Computed values

Q: What does PBEsol on HSE06 geometries give for a substitutional Te impurity at the O site in α-quartz SiO2 (+1 charge state, S = 1/2, symmetry close to C1)?
A: The net spin on all the O atoms is 0.28 electrons, the net spin on all the Si atoms is 0.02 electrons and the net spin on all the Te atoms is 0.71 electrons.

Task: estimate the DFT-HSE06 result for a substitutional Rh impurity at the Zr site in monoclinic ZrO2 (P21/c) (+2 charge state, S = 3/2, symmetry close to C1) (remark: a lower, rearranged state exists).
Answer: net spin on all the O atoms 1.90 electrons, net spin on all the Rh atoms 1.14 electrons and net spin on all the Zr atoms -0.03 electrons

Task: estimate the PBEsol on HSE06 geometries result for a substitutional Re impurity at the Ti site in tetragonal TiSrO3 (q = +1, S = 1, approximate C1 symmetry) (remark: some of the distortion may be the host's own).
Answer: net spin on all the O atoms 0.55 electrons, net spin on all the Re atoms 0.99 electrons, net spin on all the Sr atoms 0.03 electrons and net spin on all the Ti atoms 0.43 electrons

Q: What does PBEsol on HSE06 geometries give for a substitutional Y impurity at the Ti site in rutile TiO2 (P42/mnm) (0 charge state, S = 1/2, symmetry close to C1)?
A: The net spin on all the O atoms is 1.10 electrons, the net spin on all the Ti atoms is -0.10 electrons and the net spin on all the Y atoms is 0.00 electrons.